Computed values

Within DFT-r2SCAN, H interstitial in amorphous In-Ga-O (In:Ga = 1:5) (charge -1, as a hydroxyl whose O is bonded to Ga at 1.91 Å, Ga at 1.96 Å, with the next O 1.8 Å from H) (remark: a learned potential made the glass; this method's wavenumbers just missed their lab check) is found to have an O-H stretching frequency in the harmonic approximation of 3303 cm-1, a d(O–H) of 0.986 Å and a QTAIM charge of H of 0.62 e.
a V_O + NH complex near the a-HfO2/a-InGaZn4O7 interface (0.2 Å into the amorphous HfO2 from interface 1) was studied in DFT-r2SCAN (remark: one site in one model; not checked against measurements), where its NH binding energy (positive = bound) vs. the free radical, charge state 0 before and after equals 6.40 eV.
Within HSE06-D3(BJ)//r2SCAN+rVV10, the reaction Ru(tmm)(CO)3 → Ru(tmm)(CO)2* + CO (Ru(tmm)(CO)3 = tricarbonyl(trimethylenemethane)ruthenium) at a full inhibitor layer of benzotriazole (bound by benzotriazole + OH* → C6H4N3* + H2O; 2.1 per nm²) on amorphous SiO2 with 4.1 OH/nm² (1.45 nm² cell) (remark: not checked against measurements; an unconfirmed saddle; one patch of a glass that a learned potential made; the slab has a lower form) is found to have a ΔE‡ relative to the separated reactants of 1.42 eV, an activation barrier from the adsorbed state of 2.26 eV and an increase in TS energy caused by the inhibitor, relative to the uninhibited surface, each at its best site of 0.48 eV.
Within one-shot HSE06 on r2SCAN+rVV10 orbitals and geometries, a free-standing (010) film of 6 cation layers cut from polar orthorhombic (Pca21) Hf0.5Zr0.5O2 (polar axis c, Hf and Zr in alternate planes, with 2 × (O replaced by 2 F) on each face per 27 Å² cell) (remark: not checked against measurements; it may have no barrier to the lower form; only metastable) is found to have a specific surface energy (mean of both faces, relative to the crystal and free HF and H2O at 0 K) of -1.06 J m-2, an E_rel w.r.t. bulk monoclinic P21/c, HF(g) and H2O(g) at 0 K of -227.7 meV per cation, a ΔE per O → 2 F exchange vs. the bare slab (HF in, H2O out, negative if favorable) of -2.401 eV and a Δ(E_vac − E_VBM) relative to the bare film (bulk VBM, mean of the two faces) of 0.04 eV.
a near-interface Si dangling bond with three C back-bonds at SiO2/4H-SiC(1-100) (0.3 Å into the 4H-SiC from interface 2, total charge 0, reaction: Si• + H2 → Si-H + H) was studied in r2SCAN + harmonic transition-state theory (remark: one path at one site in one model; a doubtful saddle; no saddle lies above both ends; only H's modes are counted; no tunnelling; the same calculation in HSE06 missed its lab check), where its KIE (k_H/k_D) of the forward reaction at 125 °C equals 2.6 and its KIE (k_H/k_D) of the forward reaction at 400 °C equals 1.8.
the gas-phase dissociative ionization e⁻ + Zr(OMe)3 → Zr(OMe)2 + OCH3⁺ (rearranged) + 2 e⁻ was studied in CCSD(T)//ωB97X-D3(BJ) (remark: not checked against measurements; a ground state's spin is unsure), where its thermochemical threshold E_th(0 K) equals 12.37 eV.
Within LDA on r2SCAN+rVV10 geometries, a metal-ferroelectric-metal stack of (001)-oriented P4mm BaTiO3 and Au(001) electrodes at zero bias (17 cation planes thick, ending in TiO2, fcc Au strained to fit the film, abrupt single-domain model) (remark: the same calculation in r2SCAN+rVV10 missed its lab check; sensitive to the k-mesh; carriers spilled into the film in r2SCAN+rVV10, so barriers and fields reflect a pinned band edge, not the interface; includes any change in the interface's bonding) is found to have a change in electron barrier height on polarisation reversal (pointing away from the electrode minus towards it) of 0.14 eV.
the gas-phase reaction [Zn(OMe)2]2 → 2 Zn(OMe)2 was studied in PBE0-D3(BJ) (remark: not checked against measurements), where its dissociation enthalpy at 298 K equals 162.1 kJ/mol and its reaction entropy change at 298 K, 1 bar equals 161 J/(mol K).
Within ωB97M-V/C-PCM//B3LYP-D4, the aqueous cleavage of the Al-N bond of Al(OH)2(H2O)-NHAl(OH)2(H2O) (a cluster model of AlN) by NH2OH (by its O) (3 further explicit waters, etchant at 1 mol/L, a path on which the metal first binds the new group) (remark: this method missed its lab check; includes the metal's uptake of water; the metal may hold too few waters; forms with a further bridge, which can be much lower, were left out) is found to have a Gibbs free energy of the reactant complex relative to the separated reactants at 25 °C of -24.6 kJ/mol, a Gibbs free energy of the first transition state (Al-O bond formation and H transfer) relative to the separated reactants at 25 °C of 29.1 kJ/mol, a ΔG of the intermediate vs. separated reactants (bond intact, new ligand other than H2O on the metal, 25 °C) of -14.9 kJ/mol, a Gibbs free energy of TS2 (Al–N bond cleavage) relative to the separated reactants at 25 °C of 29.5 kJ/mol and a G(product complex) − G(separated reactants) at 25 °C of -58.5 kJ/mol.
A surface O atom (bonded to H and 3 In; 0.1 Å above the adsorbate-free surface's top heavy atom) beside reacted EtSH (split into C2H5S (on In) and H (on O)) on bare bixbyite In2O3(111) (coverage 0.56 per nm²) was studied in PBEsol ΔSCF on r2SCAN+rVV10 geometries (remark: its lab check passed, but had no case like this; other products may be lower), where its O 1s binding energy (referenced to the vacuum level of the adsorbate-free surface, calibrated to one measured line) equals 537.00 eV and its O 1s BE shift from the substrate signal equals 1.90 eV.
Within detailed balance with unit sticking on optB88-vdW//rev-vdW-DF2, atomic I adsorbed on N-terminated ε-TaN(10-11) (remark: the same calculation in rev-vdW-DF2 missed its lab check on binding energies) is found to have a log10 of the desorption rate constant in s⁻¹ at 200 °C of -26.3, a log10 of the desorption rate constant in s⁻¹ at 300 °C of -19.2 and a log10 of the desorption rate constant in s⁻¹ at 400 °C of -14.3.
Within ωB97M-V/C-PCM//B3LYP-D4, the aqueous cleavage of the Si-N bond of Si(NH2)3-NHSiH3 (a cluster model of silicon nitride) by HF with HCl (3 further explicit waters, etchant at 1 mol/L, its parts already together, a second alternative to the lowest path found, associative path) (remark: this method missed its lab check; ωB97M-V's Si-N barriers are far below those from measured etch rates) is found to have a largest free energy barrier at 25 °C measured from the reactants or any preceding minimum of 77.6 kJ/mol.
Within r2SCAN+rVV10, a surface Zn atom (bonded to 5 O; 1.1 Å below the adsorbate-free surface's top heavy atom; one of 2 alike) beside intact adsorbed MeOH on hydroxylated wurtzite ZnO(0001) (5.6 bridging OH/nm²) (coverage 0.92 per nm²) (remark: the slab has an unscreened polarization field; a bond of the surface opens) is found to have a shortest Zn-O bond distance of 2.02 Å and a max. Zn-O bond distance of 2.19 Å.
Within r2SCAN on r2SCAN+rVV10 geometries, a freestanding ZrO2 membrane with (100) faces and 6 cation layers, derived from the monoclinic P21/c polymorph (with 2 HF taken up on each face per 28 Å² cell) (remark: not checked against measurements; sensitive to the arrangement of H) is found to have an absolute difference in E_vac between the top and bottom surfaces of 0.00 eV.
Lu2Pd2In in P4/mbm (r2SCAN structure) was studied in LAK + Boltzmann transport with a constant mean free path (remark: not checked against measurements), where its transverse ordinary magnetoresistance Δρ/ρ_0 (three-axis mean, B × mean free path = 100 T·nm) equals 3.4 %, its transverse ordinary magnetoresistance Δρ/ρ_0 (three-axis mean, B × mean free path = 1000 T·nm) equals 62 %, its orbital magnetoresistance with field parallel to current (average of three axes, B times mean free path = 100 T nm) equals 1.1 % and its orbital magnetoresistance with field parallel to current (average of three axes, B times mean free path = 1000 T nm) equals 13 %.
Within ωB97M-V//ωB97X-D3(BJ), the gas-phase dissociation MoF4(OH)⁻ → MoF4 + OH⁻ (remark: not checked against measurements) is found to have a dissociation energy at 0 K of 4.57 eV.